| formula | space group | system | method | ideal tensile strength along a cube axis [GPa] | tensile strain at the peak stress [%] |
|---|---|---|---|---|---|
| Mo3Co2BeC | Fd-3m | along: 1 0 0 | DFT-r2SCAN | 35.2 | 16 |